Computed values

Compound; Space group; System; Functional; Remark; Result
Rh2Pt7; P-31m; Co substituting for Pt (next to 6 Pt and 6 Rh), 1 in 21; r2SCAN meta-GGA; doubtful: the cells may be in different spin or electronic states, so their differences needn't come from the stated change; energy of substitution -0.61 eV
intermetallic FeAl2; Fd-3m; Sn(Al) defect (14-fold site), 1-in-16 replacement; DFT (PBEsol); -; "lattice parameter along the a axis 10.89 angstrom; mean dopant-site bond length (CN = 14) 2.861 angstrom; volume change per atom 2.232 %"
ordered HgGe0.5Si0.5As2; I-4; Ag(Hg) defect (site 1 of 2), 1-in-8 replacement; DFT (PBEsol); -; energy of substitution 0.47 eV
(110) inverse Heusler Mn2CoGa surface; F-43m; 8.0 Å thin film; HISS; doubtful: it includes the strain energy of another functional's geometry; γ_surf 0.94 J m⁻²
La2Cu2O5; Pbam; (100) surface, 10.8 Å film; r2SCAN+SOC; -; near-Fermi-level density of states (DOS, window half-width ≈ 0.2 eV) 0.358 states/eV per atom
In8P7Sb; R3m; neutral Sb-on-In antisite (site 7 of 8), 48-atom cell, from the pure elements; DFT (PBEsol); -; ΔEf 1.36 eV
chromium rhodium telluride (CrRh2Te4); C2/m; -; DFT (PBEsol); -; "lattice parameter along the a axis 12.78 angstrom; length of lattice vector b 4.015 angstrom; lattice constant c 6.971 angstrom; volumetric mass density 8.402 g cm⁻³; average nearest-neighbor distance ⟨dNN⟩ 2.656 angstrom; lattice angle β of the conventional cell 121.9 deg"
niobium ruthenium phosphide (NbRuP); Pnma; (010) surface plane, 5.6 Å thin film; r2SCAN meta-GGA; -; work function φ 4.39 eV